{"compound": "amorphous phase of In-Ga-Zn-O with 1:4:1 cation stoichiometry", "system": "O atom (neighbours Ga at 1.85 Å (which has 3 O), Zn at 1.95 Å (4 O), In at 2.06 Å (6 O); 3.23 Å from the defect) at an O vacancy (charge 0; the missing O was bonded to 3 Ga; nearest metals Ga at 1.4 Å, Ga at 1.6 Å, Ga at 2.1 Å, Ga at 2.8 Å and Ga at 3.4 Å)", "method": "LAK ΔSCF on r2SCAN geometries", "remark": "not checked against measurements; a learned potential made the glass", "core-level O 1s binding-energy shift (relative to its element's mean in the defect-free film) [eV]": -1.18}
{"compound": "TiHCl3···BH2CH3 product complex formed by gas-phase ligand exchange between Ti(CH3)Cl3 and BH3", "system": "S = 0", "method": "ωB97X-D3(BJ)", "B-C distance (bond that the reaction forms) [Å]": 1.57, "B-C Mayer bond order (bond that the reaction forms)": 1.23}
{"compound": "bare Si(100), with buckled dimers (p(2×2))", "system": "C atom (bonded to 2 O and C, and to Si of the surface) of intact adsorbed acetic acid, coverage 0.85 per nm²", "method": "r2SCAN ΔSCF on r2SCAN+rVV10 geometries", "remark": "not checked against measurements", "core-level C 1s binding-energy shift (relative to C bonded to 2 O and C in gaseous AcOH) [eV]": -3.57, "initial-state part of the C 1s shift (relative to C bonded to 2 O and C in gaseous AcOH) [eV]": -0.04, "final-state (screening) part of the C 1s shift (relative to C bonded to 2 O and C in gaseous AcOH) [eV]": -3.53}
{"compound": "amorphous phase of In-Ga-Zn-O with 1:3:2 cation stoichiometry", "system": "O atom (bonded to 1 In, 1 Ga and 1 Zn; 2.88 Å from the defect) at an O vacancy holding two H (charge 0; as two H on metals; the missing O was bonded to 2 In, 1 Ga and 1 Zn; nearest metals In at 1.6 Å, Ga at 1.8 Å, Zn at 2.7 Å, In at 3.3 Å and Ga at 3.8 Å)", "method": "r2SCAN", "remark": "not checked against measurements; a learned potential made the glass; the structure isn't a minimum in HSE06; includes a lasting rearrangement of the glass; with the core hole its sign may differ", "initial-state O 1s binding-energy shift (relative to its element's mean in the defect-free film) [eV]": 0.14, "initial-state O 1s binding-energy shift (relative to the same atom without the defect) [eV]": 0.12}
{"compound": "amorphous In-Zn mixed oxide with a molar In-to-Zn ratio of 1:3", "system": "O atom (bonded to 2 In and 2 Zn at 1.95 to 2.22 Å), quenched, defect-free, sample ID 1", "method": "LAK on r2SCAN geometries", "remark": "such values missed their lab check; a learned potential made the glass", "quadrupole coupling C_Q of ¹⁷O [MHz]": -1.71}
{"compound": "amorphous In-Ga oxide (In:Ga = 3:1)", "system": "O atom (bonded to 3 Ga; 3.70 Å from the defect) at interstitial H (charge -1; as a hydroxyl; nearest metals In at 2.6 Å, Ga at 2.6 Å, In at 2.8 Å, In at 2.8 Å and In at 3.1 Å)", "method": "r2SCAN", "remark": "such values missed their lab check; a learned potential made the glass; it may ionize in a larger cell; metals trap two of the electrons, and in HSE06 such forms are almost never as stable as charge +1; includes a lasting rearrangement of the glass", "quadrupole coupling C_Q of ¹⁷O [MHz]": 4.85, "field-gradient asymmetry η": 0.41}
{"compound": "wurtzite-type GaN with magnesium substituted on 25% and tantalum on 12.5% of the cation sites", "system": "zero pressure, one Ga30Mg12Ta6N48 SQS, single-domain state", "method": "r2SCAN", "remark": "the same calculation in r2SCAN+rVV10 missed its lab check", "piezoelectric constant d33 [pm/V]": 6.3, "piezoelectric constant d31 [pm/V]": -2.5, "piezoelectric constant d15 [pm/V]": -2.9, "piezoelectric constant d33,f of a clamped film (along c) [pm/V]": 4.45}
{"compound": "gas-phase reaction Ru(thd)2(CO)2 + NH3 → Ru(NH2)(thd)(CO)2 + Hthd", "system": "thd: 2,2,6,6-tetramethyl-3,5-heptanedionato", "method": "r2SCAN-D4//PBE0-D3(BJ)", "remark": "not checked against measurements; the saddle lies below the separated products; the barrier from the reactants' complex may be much higher", "activation enthalpy at 298 K (one step, from separated reactants) [kJ/mol]": 138.7}
{"compound": "O_i in a-In-Ga-Zn-O (In:Ga:Zn = 3:1:1)", "system": "site where it relaxes to a peroxide ion in the 0 charge state, with one O coordinated to In at 2.11 and 2.11 Å and the other to Zn at 2.06 Å and In at 2.15 Å", "method": "HSE06", "remark": "a learned potential made the glass; not checked against measurements, and a related check on crystals missed; the RPA puts such levels lower in energy; one site in one model", "transition level below conduction band (0/-2) [eV]": 0.80}
{"compound": "product complex of the gas-phase reaction CoCp2 + Si(NH2)4 → Co(NHSi(NH2)3)Cp + CpH", "system": "doublet; second reactant: a molecular model of an amino group; surface modeled: silicon nitride", "method": "ωB97X-D3(BJ)", "H-C distance (bond that the reaction forms) [Å]": 1.11, "H-C Mayer bond order (bond that the reaction forms)": 0.89}
{"compound": "orthorhombic NiSi", "space_group": "Pnma", "system": "off-center substitutional H at the Ni site", "method": "LAK + defect scattering theory", "remark": "not checked against measurements", "residual resistivity in the dilute limit (averaged over directions) [μΩ cm per at.%]": 14.9}
{"compound": "an adlayer of NH2 on Al-terminated θ-CuAl2(001)", "system": "1.46 nm² cell", "method": "rev-vdW-DF2", "work function (0.7 per nm²) [eV]": 3.74, "mean Bader charge per adsorbate (0.7 per nm²) [e]": -0.90, "work function (2.7 per nm²) [eV]": 2.92, "mean Bader charge per adsorbate (2.7 per nm²) [e]": -0.91, "work function (5.5 per nm²) [eV]": 2.26, "mean Bader charge per adsorbate (5.5 per nm²) [e]": -0.94}
{"compound": "NO adsorbed on TiN(111) with a full monolayer of O at the next N lattice sites and 1/3 ML H bonded to the O", "system": "adsorbed as the whole molecule, 1.08 per square nanometre", "method": "r2SCAN+rVV10", "remark": "not checked against measurements; an idealized termination; a bond of the surface opens", "adsorption energy (negative if bound) [eV]": -2.15}
{"compound": "a-InGaZnO4", "system": "O atom (bonded to 2 In and 2 Ga; 4.00 Å from the defect) at interstitial H (charge +1; as a hydroxyl; nearest metals Ga at 2.5 Å, In at 2.6 Å, In at 2.7 Å, In at 2.9 Å and Ga at 2.9 Å)", "method": "LAK on r2SCAN geometries", "remark": "such values missed their lab check; a learned potential made the glass; includes a lasting rearrangement of the glass", "quadrupole coupling C_Q of ¹⁷O [MHz]": -1.52}
{"compound": "α-GaN", "system": "nitrogen–gallium divacancy, charge +1, spin 1/2, about C1 symmetry, nucleus: Ga with 4 N at 1.93 to 1.95 Å, 1.93 Å from the atom with the most spin", "method": "PBEsol on HSE06 geometries", "remark": "the isotropic part lacks core polarization", "isotropic ⁶⁹Ga hyperfine coupling a [MHz]": -75.1, "axial ⁶⁹Ga hyperfine coupling b (A∥ = a + 2b) [MHz]": 3.50}
{"compound": "C vacancy near the interface of SiO2 on 4H-SiC(11-20)", "system": "0.8 Å into the 4H-SiC from interface 2, at a site bonded to 1 O + 3 Si", "method": "r2SCAN", "remark": "one site in one model; one charge is only metastable; the same calculation in HSE06 missed its lab check", "transition level above valence band of 4H-SiC (-1/-2) [eV]": 3.24}
{"compound": "the reaction MoF* + H* → Mo* + HF* on Mo(110)", "method": "optB88-vdW//rev-vdW-DF2", "remark": "the same calculation in rev-vdW-DF2 missed its lab check; the saddle is only one stage's, and another may be higher; DFT didn't follow the whole path", "activation barrier from the separately adsorbed reactants [eV]": 1.87}
{"compound": "wurtzite Zn0.67Mg0.33O with S on 2.08% of the anion sites", "system": "stress-free, one quasi-random Zn32Mg16O47S cell", "method": "r2SCAN+rVV10", "mean Bader charge of Zn [e]": 1.27, "mean Bader charge of Mg [e]": 1.74, "mean Bader charge of O [e]": -1.43, "mean Bader charge of S [e]": -1.04}
{"compound": "Ti single atom + V_S(top) in free-standing 1H-WS2 monolayer", "method": "rev-vdW-DF2 on r2SCAN+rVV10 geometries", "remark": "not checked against measurements", "barrier to pass through the sheet from where it lands (from above) [eV]": 4.70, "barrier to pass through the sheet from where it lands (from below) [eV]": 2.16}
{"compound": "wz-AlN with a cation-site B concentration of 16.7%", "system": "stress-free, Al40B8N48 SQS supercell, one configuration", "method": "LDA", "static permittivity perpendicular to c (at fixed strain)": 8.72, "static permittivity along c (at fixed strain)": 10.17}
{"compound": "gaseous GaH3(NMe3)⁺", "system": "doublet, cation of: trihydrido(trimethylamine)gallium", "method": "ωB97X-D3(BJ)", "shortest Ga-H distance (center to ligand) [Å]": 1.534, "longest Ga-H distance (center to ligand) [Å]": 1.663, "Ga-N distance [Å]": 1.999, "smallest H-Ga-H angle [degrees]": 58, "largest H-Ga-H angle [degrees]": 130, "smallest H-Ga-N angle [degrees]": 106}
{"compound": "dried amorphous SiO2 surface exposing strained Si sites (free OH density 1.4 nm⁻²)", "system": "MoO2Cl2 adsorbed on a full inhibitor layer of (dimethylamino)trimethylsilane (bound by SiMe3(NMe2) → SiC3H9* + C2H6N*; 0.7 per nm²), lateral cell area: 1.45 nm²", "method": "transition-state theory on rev-vdW-DF2//r2SCAN+rVV10", "remark": "not checked against measurements; one patch of a glass that a learned potential made; the slab has a lower form; with estimated vibrations", "Arrhenius activation energy of molecular desorption (400 °C) [eV]": 0.60, "log10 of the rate constant of molecular desorption in s⁻¹ (250 °C)": 10.6, "log10 of the rate constant of molecular desorption in s⁻¹ (400 °C)": 11.9, "log10 of the rate constant of molecular desorption in s⁻¹ (550 °C)": 12.7}
{"compound": "the gas-phase addition MoO2Cl2 + HI → MoO(OH)Cl2I", "method": "PW6B95-D3(BJ)//ωB97X-D3(BJ)", "remark": "not checked against measurements", "activation enthalpy at 298 K (from separated reactants, singlet path) [kJ/mol]": 59.2}
{"compound": "cubic TiC", "space_group": "Fm-3m", "system": "gold atom occupying a carbon lattice site, element-rich limits at μi = μi(pure element) or where a vacancy formation energy reaches zero, other compounds neglected", "method": "PBEsol on r2SCAN geometries", "remark": "not checked against measurements", "solution energy (Ti-rich, Au from bulk Au) [eV]": 4.19, "solution energy (C-rich, Au from bulk Au) [eV]": 4.86}
{"compound": "CF3CHFCHF2⁺ → F⁺ + CF3CHFCHF in the gas phase", "system": "parent molecule: 1,1,1,2,3,3-hexafluoropropane", "method": "ωB97M-V//ωB97X-D3(BJ)", "remark": "not checked against measurements", "dissociation energy at 0 K [eV]": 10.68}
{"compound": "decomposition step of surface-bound cyclic CH(O)CH2CHCHCHCH2CH2CH to cyclic CH(O)CH2CHCHCHCHCH2CH plus adsorbed H on Cu(111)", "method": "r2SCAN+rVV10//rev-vdW-DF2", "remark": "not checked against measurements", "reaction energy (each species adsorbed separately) [eV]": 0.03}
{"compound": "the gas-phase reaction Al(C2H5)2Br → Al(C2H5)2 + Br", "method": "a collision-limit estimate on ωB97M(2)//PBE0-D3(BJ) with Lindemann falloff", "remark": "not checked against measurements", "log10 of an upper bound on the rate constant in s⁻¹ (300 °C, in 100 Pa of N2)": -23.7}
{"compound": "defect complex of an oxygen vacancy and an added fluorine atom near the a-SiO2/a-InGaZnO4 heterointerface", "system": "depth in a-InGaZnO4 = 6.4 Å, relative to interface 1", "method": "HSE06", "remark": "one site in one model; a nearby site is lower; a lower state of another sort isn't counted; a lower structure may be missing; not checked against measurements", "passivation reaction energy (negative if exothermic) exchanging atoms with F2 molecules (Fermi level at mid-gap of amorphous InGaZnO4) [eV]": -3.34, "passivation reaction energy (negative if exothermic) from HF, releasing 1/2 H2 (Fermi level at mid-gap of amorphous InGaZnO4) [eV]": -0.44}
{"compound": "HCHO adsorbed on Rh(211)", "method": "detailed balance with unit sticking on RPBE//rev-vdW-DF2", "remark": "the same calculation in rev-vdW-DF2 missed its lab check on binding energies", "log10 of the desorption rate constant in s⁻¹ (200 °C)": 8.3, "log10 of the desorption rate constant in s⁻¹ (300 °C)": 9.7, "log10 of the desorption rate constant in s⁻¹ (400 °C)": 10.7}
{"compound": "cleavage of the Ge–Si bond by aqueous F⁻ in the GeH(GeH3)(SiH3)-SiH3 cluster model of SiGe", "system": "3 more waters included explicitly, 1 mol dm⁻³ etchant, proceeds directly with no adduct", "method": "r2SCAN-D4/SMD//B3LYP-D4", "remark": "this method missed its lab check; ωB97M-V's barriers for Ge and SiGe are far above those from measured etch rates", "Gibbs energy barrier at 25 °C (largest rise from the reactants or any minimum reached first) [kJ/mol]": 181.3, "log10 of the Eyring rate per bond in s⁻¹ (25 °C, 1 mol/L of etchant)": -19.0}
{"compound": "gas-phase reaction Al(CH2CHCH2)Cl2 → AlCl2 + CH2CHCH2", "method": "a collision-limit estimate on PBE0-D3(BJ) with Lindemann falloff", "remark": "not checked against measurements", "log10 of an upper bound on the rate constant in s⁻¹ (300 °C, in 100 Pa of N2)": -5.5}
{"compound": "O solute at the Rh(111)∥BLG coincidence-lattice interface", "system": "0.81 nm² per solute atom, 13:16 coincidence of surface unit cells, 13.9° in-plane rotation, strain in graphene of -1.6% and -1.6%", "method": "RPBE+D4", "remark": "the same calculation in r2SCAN missed its lab check; an idealized interface, with no sites tried inside the graphene", "Rice-Wang change in the work of separation per solute atom (negative if embrittling) (solute on the Rh fracture surface) [eV]": -0.45}